First-principles data

1. NaScAg2Cl6 (space group R3, No. 146): HSE06 hybrid DFT unit cell dimension a 6.831 Å, unit-cell edge length c 18.24 Å, mass per unit volume 3.354 g/cm3, average nearest-neighbor distance 2.557 Å, shortest center-to-vertex distance in the Sc coordination polyhedron 2.499 Å, longest Sc–neighbour distance in the first coordination sphere 2.506 Å
2. spinel ZnTi2O4, -1% biaxial strain in the (111) plane: GFN1-xTB (tight binding) volume per atom 10.0 Å³ per atom